Computed values

According to PBE+D3(BJ), VPtSe₄ (space group P2/m) has a cell volume per atom of 20.0 Å^3/atom.
According to SCAN, Al₅P₄As (space group I4̄) (under uniaxial strain of +2.4% in the [001] direction) has a calculated energy gap of 1.78 eV.